Calculated properties

Crystal, Symmetry, Case, Theory, Remark, Result
Nb-Ru-Co compound Nb2RuCo3, P63/mmc, -, DFT (r2SCAN), -, energy of formation -0.10 eV/atom
Au-Cu-Zn compound AuCu2Zn, Pmmm, -, DFT (PBEsol), -, density of states within about 0.4 eV of the Fermi level 0.286 states/eV per atom
CaRhBi2, P4/nmm, "(101) surface, 8.2 Å film", DFT (PBEsol), -, density of states within about 0.2 eV of the Fermi level 0.338 states/eV per atom
Sr2Si (strontium silicide), Pnma, "(110) face, film thickness 8.6 Å", hybrid DFT (HSE06), doubtful, calculated smallest direct gap 0.363 eV
Ru-Cu-Al compound RuCu4Al5, Cm, "neutral vacancy on the Cu sublattice (VCu) (next to 6 Al, 3 Cu and 1 Ru), 30-atom supercell, elemental reference states", hybrid DFT (HSE06), doubtful: it includes the strain energy of another functional's geometry, defect formation energy 1.46 eV
SiBiTe3, -, "neutral Te antisite on the Bi site (TeBi) in a sheet, 30-atom supercell, elemental reference states", DFT (r2SCAN), doubtful, defect formation energy 1.87 eV
Mg3TiNi4, P4/mmm, "Ag substituting for Ni (9-fold site), 1 in 16", DFT (PBEsol), -, density of states within about 0.4 eV of the Fermi level 0.631 states/eV per atom
Pt-Ag compound Pt2Ag, P21/m, "(001) face, film thickness 8.3 Å", hybrid DFT (HSE06), -, calculated band gap 0.00 eV
(010)-oriented Ag2HgSnS3Te surface, Cm, film thickness 8.2 Å, HISS, -, calculated smallest direct gap 2.543 eV
InSbTe2, P4/mmm, "neutral Sb antisite on the In site (SbIn), 32-atom supercell, elemental reference states", PET-OMat-S (machine-learned potential), -, defect formation energy 0.48 eV
B1 YN, -, "Ag incorporated on the Y sublattice (AgY), on 1 of 16 sublattice sites", DFT (r2SCAN), -, lattice constant a 4.883 Å; mean distance from the doped site to its 6 nearest neighbours 2.541 Å; change in volume per atom -0.800 %
Hf6In2N, P-3m1, "(0001) surface, 20.4 Å film", r2SCAN+SOC, doubtful: it includes the strain energy of another functional's geometry, surface energy 1.88 J/m2
Ti-Re compound Ti5Re3, Pmm2, -, DFT (r2SCAN), -, elastic Debye temperature 370.0 K
orthorhombic BeSiN2, Pna21, "(010) surface, 8.6 Å film", rSCAN, -, electron affinity 2.74 eV
SrFe2O6 (strontium iron oxide), P-31m, -, PET-OMat-S (machine-learned potential), -, elastic constant C44 41.86 GPa; highest zone-centre vibration of the computed cell 604.4 cm⁻¹; Poisson's ratio (Hill average) 0.286; longitudinal speed of sound in a polycrystal 6.115 km/s; transverse speed of sound in a polycrystal 3.350 km/s; elastic Debye temperature 472.8 K
ordered In0.5Ga0.5Te, -, "Ni incorporated on the In sublattice (NiIn) in a sheet, on 1 of 9 sublattice sites", r2SCAN+rVV10, "doubtful: the moment doesn't fit the electron count, so bands are partly filled on this k-mesh", calculated widest gap near the Fermi level 0.663 eV; calculated gap between filled and empty levels 0.000 eV